First-principles data

We ran r2SCAN with HSE06's shift on amorphous Ge25Se70S5 (remark: a learned potential made the glass) and found that its refractive index (1550 nm) is 2.380.
When melt-quenched amorphous yttrium aluminum silicon oxide (Y0.4Al0.35Si0.25O1.625) is calculated with DFT-r2SCAN (remark: a learned potential made the glass), the energy of formation (E_form) is -3.354 eV atom⁻¹.